We ran DFT-PBE on monoclinic ordered Al0.625In0.375P0.5As0.25Sb0.25 in Cm (remark: doubtful: it includes the strain energy of another functional's geometry) and found that its E_mix (ref. In4P2AsSb and Al4P2AsSb, both Pm) is 13.86 meV atom⁻¹.
When the (110) GaP surface (5.8 Å film) is calculated with WC, the E_surf is 0.92 J m⁻². In experiments on it, the surface energy is 1.5 J/m² (single crystal, (110) face, indentation bend fracture).